r2SCAN+rVV10 predicts that the reaction MoO2Cl2 → MoO2Cl2(Cl)* (in which the surface's Si-Cl bond parts, with what it took from the surface in brackets) on Si(100)-(2×1), with one Cl on each dimer atom (1.18 nm² cell) has a length of the new O-Si bond in the product of 1.65 Å.